AM05 gives Mg2O6SiSn in #8 an electron effective mass m* of 0.40 m_e. HSE06 predicts that Ba2FeO6V in #25 has a computed band-gap energy of 0.0 eV.